{"compound": "NiAs-type vanadium monophosphide (10-10)", "system": "10.9 Å film", "method": "MS2", "density of electronic states g(E) within roughly 0.2 eV on either side of the Fermi level [states/eV per atom]": 0.901}
{"compound": "NiSi (nickel monosilicide)", "system": "slab model of the (001) surface, about 11 Å thick, with Pt for the outermost Ni", "method": "r²SCAN", "density of electronic states g(E) within roughly 0.2 eV on either side of the Fermi level [states/eV per atom]": 0.300}
{"compound": "VSe2 (vanadium(IV) selenide)", "space_group": "No. 164", "system": "2D sheet, 1 layer", "method": "LDA", "density of electronic states g(E) within roughly 0.2 eV on either side of the Fermi level [states/eV per atom]": 0.863, "highest spin magnetic moment among all atomic sites [μ_B]": 0.000, "spin polarisation in the vicinity of the Fermi level [%]": -12.21}
{"compound": "B2 FeCo", "space_group": "No. 221", "experimental value": "ordered moment = 2.9 μB (for Fe, ordered alloy, neutron diffraction and magnetometer)", "method": "PBE", "density of electronic states g(E) within roughly 0.2 eV on either side of the Fermi level [states/eV per atom]": 0.678, "mean Fermi velocity ⟨vF⟩ [10⁵ m/s]": 4.016, "spin polarisation in the vicinity of the Fermi level [%]": -55.82, "highest spin magnetic moment among all atomic sites [μ_B]": 2.850}
{"compound": "NiAl2 intermetallic", "space_group": "No. 71", "system": "(001) surface plane, 12.0 Å film", "method": "r²SCAN", "density of electronic states g(E) within roughly 0.2 eV on either side of the Fermi level [states/eV per atom]": 0.479}
{"compound": "B2 NiAl", "space_group": "Pm-3m", "system": "(110) surface, 4.0 Å film", "method": "r²SCAN", "density of electronic states g(E) within roughly 0.2 eV on either side of the Fermi level [states/eV per atom]": 0.711}
{"compound": "MgCuZnO3", "space_group": "P3m1", "system": "(11-20) surface, 9.6 Å film", "method": "r²SCAN", "density of electronic states g(E) within roughly 0.2 eV on either side of the Fermi level [states/eV per atom]": 0.217, "spin polarisation in the vicinity of the Fermi level [%]": -94.88, "highest spin magnetic moment among all atomic sites [μ_B]": 0.630}
{"compound": "V2AlC MAX phase", "space_group": "P63/mmc", "method": "PBE", "density of electronic states g(E) within roughly 0.2 eV on either side of the Fermi level [states/eV per atom]": 0.548}
{"compound": "L12 PtFe3", "space_group": "Pm-3m", "system": "(111) surface, 4.3 Å film", "method": "PBEsol", "density of electronic states g(E) within roughly 0.2 eV on either side of the Fermi level [states/eV per atom]": 1.185, "spin polarisation in the vicinity of the Fermi level [%]": -64.10, "highest spin magnetic moment among all atomic sites [μ_B]": 2.988}
{"compound": "hafnium titanium silicide (HfTiSi4)", "space_group": "No. 38", "system": "(010) surface plane, 5.4 Å film", "method": "PBE", "density of electronic states g(E) within roughly 0.2 eV on either side of the Fermi level [states/eV per atom]": 0.828}
{"compound": "CsCl-type iron monoaluminide (110)", "system": "4.0 Å film", "method": "PBEsol", "remark": "doubtful", "density of electronic states g(E) within roughly 0.2 eV on either side of the Fermi level [states/eV per atom]": 1.016}
{"compound": "TiPtSi2", "space_group": "Pmn21", "system": "(100) surface, 8.0 Å film", "method": "LDA", "density of electronic states g(E) within roughly 0.2 eV on either side of the Fermi level [states/eV per atom]": 0.483}
{"compound": "MgHg2", "space_group": "I4/mmm", "system": "(100) surface, 9.5 Å film", "method": "PBEsol", "remark": "doubtful", "density of electronic states g(E) within roughly 0.2 eV on either side of the Fermi level [states/eV per atom]": 0.313}
{"compound": "titanium niobium silicide (TiNbSi4)", "space_group": "No. 38", "system": "(010) surface plane, 7.0 Å film", "method": "PBE", "density of electronic states g(E) within roughly 0.2 eV on either side of the Fermi level [states/eV per atom]": 0.514}
{"compound": "CoAg intermetallic", "space_group": "No. 166", "system": "(11-20) surface plane, 5.3 Å film", "method": "PBEsol", "density of electronic states g(E) within roughly 0.2 eV on either side of the Fermi level [states/eV per atom]": 1.210, "spin polarisation in the vicinity of the Fermi level [%]": -70.62, "highest spin magnetic moment among all atomic sites [μ_B]": 1.868}
{"compound": "PtPdGeSi (010)", "space_group": "No. 26", "system": "12.2 Å film", "method": "revPBE", "density of electronic states g(E) within roughly 0.2 eV on either side of the Fermi level [states/eV per atom]": 0.383}
{"compound": "hafnium titanium nitride (HfTi2N3)", "space_group": "No. 71", "system": "(001) surface plane, 9.2 Å film", "method": "PBEsol", "density of electronic states g(E) within roughly 0.2 eV on either side of the Fermi level [states/eV per atom]": 0.342}
{"compound": "HfNb2 intermetallic", "space_group": "No. 164", "system": "(11-20) surface plane, 4.7 Å film", "method": "r2SCAN+rVV10", "remark": "doubtful", "density of electronic states g(E) within roughly 0.2 eV on either side of the Fermi level [states/eV per atom]": 1.271}
{"compound": "bcc indium metal (001)", "system": "11.2 Å film", "method": "LDA", "remark": "doubtful", "density of electronic states g(E) within roughly 0.2 eV on either side of the Fermi level [states/eV per atom]": 0.511}
{"compound": "PtSn4", "space_group": "Ccce", "system": "(001) surface, 6.4 Å film", "method": "PBE", "density of electronic states g(E) within roughly 0.2 eV on either side of the Fermi level [states/eV per atom]": 0.480}
{"compound": "NiAg intermetallic", "space_group": "No. 221", "system": "(110) surface plane, 4.2 Å film", "method": "PBEsol", "density of electronic states g(E) within roughly 0.2 eV on either side of the Fermi level [states/eV per atom]": 1.665, "highest spin magnetic moment among all atomic sites [μ_B]": 0.504}
{"compound": "L12 ScPd3", "space_group": "Pm-3m", "system": "(111) surface, 9.1 Å film", "method": "PBE", "density of electronic states g(E) within roughly 0.2 eV on either side of the Fermi level [states/eV per atom]": 0.690}
{"compound": "Mo2N (dimolybdenum nitride)", "space_group": "No. 166", "system": "(10-11) surface plane, 9.8 Å film", "method": "PBE", "density of electronic states g(E) within roughly 0.2 eV on either side of the Fermi level [states/eV per atom]": 0.643}
{"compound": "TaP", "space_group": "P-6m2", "method": "SCAN", "density of electronic states g(E) within roughly 0.2 eV on either side of the Fermi level [states/eV per atom]": 0.139}
{"compound": "VB (vanadium monoboride)", "system": "slab model of the (001) surface, about 9 Å thick, with Ta for the outermost V", "method": "r²SCAN", "density of electronic states g(E) within roughly 0.2 eV on either side of the Fermi level [states/eV per atom]": 0.349}
{"compound": "tantalum vanadium carbide (Ta2VC3)", "system": "slab model of the (001) surface, about 14 Å thick ({110} on the underlying cubic axes), with Hf for the outermost Ta", "method": "optB88-vdW", "density of electronic states g(E) within roughly 0.2 eV on either side of the Fermi level [states/eV per atom]": 0.475}
{"compound": "C40 VSi2", "space_group": "P6422", "system": "(0001) surface, 4.2 Å film", "method": "PBE", "density of electronic states g(E) within roughly 0.2 eV on either side of the Fermi level [states/eV per atom]": 0.809}
{"compound": "thorium copper germanide (ThCu2Ge2)", "system": "slab model of the (100) surface, about 8 Å thick (on the ordered crystal's own axes)", "method": "r2SCAN+SOC", "density of electronic states g(E) within roughly 0.2 eV on either side of the Fermi level [states/eV per atom]": 0.466}
{"compound": "PdAg3 intermetallic", "space_group": "No. 58", "system": "(100) surface plane, 10.0 Å film", "method": "optB86b-vdW", "density of electronic states g(E) within roughly 0.2 eV on either side of the Fermi level [states/eV per atom]": 0.348}
{"compound": "WP2 (tungsten diphosphide)", "space_group": "No. 36", "system": "(010) surface plane, 16.6 Å film", "method": "PBE", "density of electronic states g(E) within roughly 0.2 eV on either side of the Fermi level [states/eV per atom]": 0.323}
{"compound": "Ag3Al4 intermetallic", "space_group": "No. 160", "method": "PBE", "density of electronic states g(E) within roughly 0.2 eV on either side of the Fermi level [states/eV per atom]": 0.304}
{"compound": "hafnium tantalum silicide (HfTaSi)", "space_group": "No. 69", "system": "(110) surface plane, 8.9 Å film", "method": "PBE", "density of electronic states g(E) within roughly 0.2 eV on either side of the Fermi level [states/eV per atom]": 0.771}